Calculated properties

According to HSE06, AgZr2Sn (I4/mmm) has a compression modulus of 112 GPa.
According to r²SCAN, ZnTl2Se4 (I-42m) has a me* of 0.07 m₀.
According to r²SCAN, CsAgO2 (C2/c) has a mean atomic volume of 24.6 Å³/atom.
According to CHGNet 0.3.0 (machine-learned potential), MgB2GeN4 (I-42m) (at 4 GPa) has a mean atomic volume of 8.4 Å³/atom.